Calculations on Mg at the Mo position in ZnMoO4 (space group P2/c) (1/4 substitution) with DFT-PBEsol yield a total spin moment per cell of 4 Bohr magnetons and a maximum local spin moment of 0.704 Bohr magnetons.

With DFT (LDA), we obtain for Co4Si3Ge (space group Cm) an atomic volume of 11.6 Å^3/atom.

With DFT-r2SCAN, we obtain for Hf4TiV2N7 (space group R3m) (remark: not the ground state; doubtful) a density of states N(E) averaged over approximately EF ± 0.4 eV of 0.485 states/eV per atom.

Calculations on a (010) film of LuNi (thickness ≈ 8 Å) with DFT-PBEsol yield an a of 5.257 angstrom, a b-axis lattice constant of 6.811 angstrom, a mean nearest-neighbour (NN) spacing of 2.531 angstrom and a thickness between the outermost atoms of 5.894 angstrom.

With DFT-PBEsol, we obtain for the (110) facet of Ir3Rh2 (space group I4/mmm) (slab thickness = 3.8 Å) a density of states N(E) averaged over approximately EF ± 0.2 eV of 1.924 states/eV per atom.

Calculations on YPtAu2 (space group I4/mmm) with DFT-PBEsol yield a ΔEf of -0.79 eV/atom.

With DFT-r2SCAN, we obtain for the (110) facet of Sc3Ru2Pt (space group P4/mmm) (slab thickness = 9.1 Å) a calculated band gap of 0.00 eV.

With HSE12s, we obtain for La2FePdO6 (space group R-3) (remark: not the ground state) a maximum local spin moment of 4.200 Bohr magnetons.

With DFT-PBEsol, we obtain for Zn at the Ga position in TiPt2Ga (space group Pmmn) (1/8 substitution) a substitution energy of 0.09 eV.

Calculations on the (110) surface of Rb2PbO3 (space group Pnma) (7.9 Å film) with DFT-HSE06 yield a calculated minimum direct band gap of 3.197 eV.

Calculations on a neutral Al-on-Ag antisite in Au4AgZn2Al (space group R-3m) (32 atoms per supercell, pure elements as reference) with DFT-HSE06 (remark: doubtful: it includes the strain energy of another functional's geometry) yield a formation energy of -0.52 eV.

Calculations on Sb at the Si position in Ge8SiC (space group Imm2) (1/5 substitution) with DFT-PBEsol yield a substitution energy of 0.67 eV.

Calculations on Rb2BaCd2Se2S2 (space group Cm) with WC (remark: doubtful: it includes the strain energy of another functional's geometry) yield a ΔEf of -1.15 eV/atom.

With DFT-PBEsol, we obtain for a neutral K-on-In antisite (site 2 of 2) in CsKIn2I4 (space group P2/m) (32-atom cell, from the pure elements) a formation energy of -2.23 eV.

With DFT-r2SCAN, we obtain for the (100) facet of Nb2NiGe2 (space group C2/m) (slab thickness = 8.6 Å) a mean nearest-neighbour (NN) spacing of 2.480 angstrom, a slab thickness d between the centres of the outermost atoms of 7.975 angstrom and a shortest interatomic distance of 2.296 angstrom.

Calculations on the (11-20) surface of HfTa2NbC4 (space group R3m) (4.8 Å film) with DFT (LDA) (remark: doubtful: it includes the strain energy of another functional's geometry) yield a surface energy of 4.06 J/m2.